Simulation summary

r2SCAN gives Sr₂AgInAsPH₂ (R3m, no. 160) a net magnetic moment of 0.0 μB/atom.
r2SCAN predicts that CeHfO₄ (I4₁/a, no. 88) has a net magnetic moment of 0.0 μB/atom.